* niobium disilicide in P6_222, vacancy-mediated vanadium diffusion, Nb-site species + V_Nb pair, chemical-potential range cut off by elemental precipitation or spontaneous vacancies, stability against other compounds not imposed: r²SCAN (remark: this method missed its lab check; an upper bound; diffusion in real samples may be far faster) diffusion activation energy at the equilibrium vacancy concentration under Nb-rich conditions 8.85 eV, diffusion activation energy at the equilibrium vacancy concentration under Si-rich conditions 7.25 eV
* Ta2C in P-3m1, Ca migration by the vacancy mechanism, on Ta's site, paired with a vacancy of Ta, rich limits set by the pure elements or spontaneous vacancies, ignoring other compounds: PBEsol on r2SCAN geometries (remark: the same calculation in r2SCAN missed its lab check; diffusion in real samples may be far faster) diffusion activation energy at the equilibrium vacancy concentration under Ta-rich conditions 8.46 eV, diffusion activation energy at the equilibrium vacancy concentration under C-rich conditions 7.46 eV
* Ru2Al3 in I4/mmm, vacancy-mediated Ir diffusion, Ru-site species + V_Ru pair, chemical-potential range cut off by elemental precipitation or spontaneous vacancies, stability against other compounds not imposed: r²SCAN (remark: this method missed its lab check; diffusion in real samples may be far faster) diffusion activation energy at the equilibrium vacancy concentration under Ru-rich conditions 6.10 eV, diffusion activation energy at the equilibrium vacancy concentration under Al-rich conditions 4.18 eV
* VN in P-6m2, Si migration by the vacancy mechanism, on V's site, paired with a vacancy of V, rich limits set by the pure elements or spontaneous vacancies, ignoring other compounds: r²SCAN (remark: this method missed its lab check; a structure wasn't relaxed in its final electronic state; diffusion in real samples may be far faster) diffusion activation energy at the equilibrium vacancy concentration under V-rich conditions 6.50 eV, diffusion activation energy at the equilibrium vacancy concentration under N-rich conditions 3.79 eV
* Ag in Fm-3m, Ru migration by the vacancy mechanism, on Ag's site, paired with a vacancy of Ag: optB86b-vdW on r2SCAN geometries (remark: the same calculation in r2SCAN missed its lab check on differences between solutes) diffusion activation energy at the equilibrium vacancy concentration 2.22 eV, Q at fixed vacancy concentration 1.27 eV
* zirconium diboride in P6/mmm, vacancy-mediated Pd diffusion, Zr-site species + V_Zr pair, chemical-potential range cut off by elemental precipitation or spontaneous vacancies, stability against other compounds not imposed: optB86b-vdW on r2SCAN geometries (remark: the same calculation in r2SCAN missed its lab check; may not be converged with the cell's size; diffusion in real samples may be far faster) diffusion activation energy at the equilibrium vacancy concentration under Zr-rich conditions 9.58 eV, diffusion activation energy at the equilibrium vacancy concentration under B-rich conditions 6.42 eV
* TaSi2 in P6222, Sb migration by the vacancy mechanism, on Si's site, paired with a vacancy of Si, rich limits set by the pure elements or spontaneous vacancies, ignoring other compounds: PBEsol on r2SCAN geometries (remark: the same calculation in r2SCAN missed its lab check; diffusion in real samples may be far faster) diffusion activation energy at the equilibrium vacancy concentration under Ta-rich conditions 2.00 eV, diffusion activation energy at the equilibrium vacancy concentration under Si-rich conditions 2.87 eV
* niobium in Im-3m, vacancy-mediated Sb diffusion, on the Nb sublattice, in a pair with one Nb vacancy: optB86b-vdW on r2SCAN geometries (remark: the same calculation in r2SCAN missed its lab check on differences between solutes) diffusion activation energy at the equilibrium vacancy concentration 3.18 eV, Q at fixed vacancy concentration 0.38 eV
* rhodium aluminide in Pm-3m, vacancy-mediated Zn diffusion, Rh-site species + V_Rh pair, chemical-potential range cut off by elemental precipitation or spontaneous vacancies, stability against other compounds not imposed: optB86b-vdW on r2SCAN geometries (remark: the same calculation in r2SCAN missed its lab check; an upper bound; diffusion in real samples may be far faster) diffusion activation energy at the equilibrium vacancy concentration under Rh-rich conditions 4.92 eV, diffusion activation energy at the equilibrium vacancy concentration under Al-rich conditions 3.18 eV
* molybdenum monocarbide in P-6m2, vacancy-mediated Ga diffusion, C-site species + V_C pair, chemical-potential range cut off by elemental precipitation or spontaneous vacancies, stability against other compounds not imposed: optB86b-vdW on r2SCAN geometries (remark: the same calculation in r2SCAN missed its lab check; diffusion in real samples may be far faster) diffusion activation energy at the equilibrium vacancy concentration under Mo-rich conditions 3.60 eV, diffusion activation energy at the equilibrium vacancy concentration under C-rich conditions 4.05 eV
* Ti2AlN in P6_3/mmc, vacancy-mediated In diffusion, on the Al sublattice, in a pair with one Al vacancy: PBEsol on r2SCAN geometries (remark: the same calculation in r2SCAN missed its lab check; diffusion in real samples may be far faster) activation energy for diffusion including the vacancy formation energy relative to bulk aluminum 3.78 eV
* Mo3Al in Pm-3n, vacancy-mediated Cu diffusion, Mo-site species + V_Mo pair, chemical-potential range cut off by elemental precipitation or spontaneous vacancies, stability against other compounds not imposed: RPBE on r2SCAN geometries (remark: the same calculation in r2SCAN missed its lab check; an upper bound; diffusion in real samples may be far faster) diffusion activation energy at the equilibrium vacancy concentration under Mo-rich conditions 5.31 eV, diffusion activation energy at the equilibrium vacancy concentration under Al-rich conditions 5.00 eV
* molybdenum phosphide in P-6m2, vacancy-mediated Pt diffusion, P-site species + V_P pair, chemical-potential range cut off by elemental precipitation or spontaneous vacancies, stability against other compounds not imposed: PBEsol on r2SCAN geometries (remark: the same calculation in r2SCAN missed its lab check; diffusion in real samples may be far faster) diffusion activation energy at the equilibrium vacancy concentration under Mo-rich conditions 3.26 eV, diffusion activation energy at the equilibrium vacancy concentration under P-rich conditions 4.78 eV
* V2AlC in P63/mmc, Be migration by the vacancy mechanism, on Al's site, paired with a vacancy of Al: PBEsol on r2SCAN geometries (remark: the same calculation in r2SCAN missed its lab check; diffusion in real samples may be far faster) activation energy for diffusion including the vacancy formation energy relative to bulk aluminum 3.85 eV
* nickel disilicide in Fm-3m, vacancy-mediated Ir diffusion, from Ir_Si plus V_Si, ground-state pair has Ir moved to the Ni sublattice, rich-limit chemical potentials from the elements or vanishing vacancy formation energy, competing compounds neglected: RPBE on r2SCAN geometries (remark: the same calculation in r2SCAN missed its lab check; may not be converged with the cell's size; an upper bound; diffusion in real samples may be far faster) diffusion activation energy at the equilibrium vacancy concentration under Ni-rich conditions 1.40 eV, diffusion activation energy at the equilibrium vacancy concentration under Si-rich conditions 1.87 eV
* ScAl in Pm-3m, Ti migration by the vacancy mechanism, on Al's site, paired with a vacancy of Al, rich limits set by the pure elements or spontaneous vacancies, ignoring other compounds: optB86b-vdW on r2SCAN geometries (remark: the same calculation in r2SCAN missed its lab check; the whole cell distorts, so it may depend on the cell's size; an upper bound; diffusion in real samples may be far faster) diffusion activation energy at the equilibrium vacancy concentration under Sc-rich conditions 3.22 eV, diffusion activation energy at the equilibrium vacancy concentration under Al-rich conditions 4.17 eV
* Ti2AlC in P6_3/mmc, vacancy-mediated Be diffusion, on the Al sublattice, in a pair with one Al vacancy: PBEsol on r2SCAN geometries (remark: the same calculation in r2SCAN missed its lab check; diffusion in real samples may be far faster) activation energy for diffusion including the vacancy formation energy relative to bulk aluminum 3.85 eV
* diniobium nitride in P-31m, vacancy-mediated La diffusion, Nb-site species + V_Nb pair, chemical-potential range cut off by elemental precipitation or spontaneous vacancies, stability against other compounds not imposed: r²SCAN (remark: this method missed its lab check; diffusion in real samples may be far faster) diffusion activation energy at the equilibrium vacancy concentration under Nb-rich conditions 5.69 eV, diffusion activation energy at the equilibrium vacancy concentration under N-rich conditions 4.11 eV
* Ta2AlC in P6_3/mmc, vacancy-mediated In diffusion, on the Al sublattice, in a pair with one Al vacancy: optB86b-vdW on r2SCAN geometries (remark: the same calculation in r2SCAN missed its lab check; diffusion in real samples may be far faster) activation energy for diffusion including the vacancy formation energy relative to bulk aluminum 3.45 eV
* rhenium in P6_3/mmc, vacancy-mediated K diffusion, on the Re sublattice, in a pair with one Re vacancy: r²SCAN (remark: this method missed its lab check on differences between solutes; may not be converged with the cell's size) diffusion activation energy at the equilibrium vacancy concentration 3.68 eV, Q at fixed vacancy concentration 0.42 eV
* rhodium silicide in Pnma, vacancy-mediated Ni diffusion, substitutional on the Si site, paired with a Si vacancy, b < a < c setting, chemical potentials limited by the elemental phases or spontaneous vacancy formation, competing compounds neglected: RPBE on r2SCAN geometries (remark: the same calculation in r2SCAN missed its lab check; diffusion in real samples may be far faster) diffusion activation energy at the equilibrium vacancy concentration under Rh-rich conditions 1.44 eV, diffusion activation energy at the equilibrium vacancy concentration under Si-rich conditions 3.02 eV
* tungsten carbide in P-6m2, vacancy-mediated Ga diffusion, C-site species + V_C pair, chemical-potential range cut off by elemental precipitation or spontaneous vacancies, stability against other compounds not imposed: r²SCAN (remark: this method missed its lab check; diffusion in real samples may be far faster) diffusion activation energy at the equilibrium vacancy concentration under W-rich conditions 5.28 eV, diffusion activation energy at the equilibrium vacancy concentration under C-rich conditions 5.74 eV
* Mo2C in Pbcn, Hf migration by the vacancy mechanism, on Mo's site, paired with a vacancy of Mo, axes a < c < b, rich limits set by the pure elements or spontaneous vacancies, ignoring other compounds: RPBE on r2SCAN geometries (remark: the same calculation in r2SCAN missed its lab check; diffusion in real samples may be far faster) diffusion activation energy at the equilibrium vacancy concentration under Mo-rich conditions 5.02 eV, diffusion activation energy at the equilibrium vacancy concentration under C-rich conditions 4.75 eV
* dinickel silicide in Pnma, vacancy-mediated Pt diffusion, substitutional on the Ni site, paired with a Ni vacancy, b < a < c setting, chemical potentials limited by the elemental phases or spontaneous vacancy formation, competing compounds neglected: r²SCAN (remark: this method missed its lab check; diffusion in real samples may be far faster) diffusion activation energy at the equilibrium vacancy concentration under Ni-rich conditions 2.32 eV, diffusion activation energy at the equilibrium vacancy concentration under Si-rich conditions 1.53 eV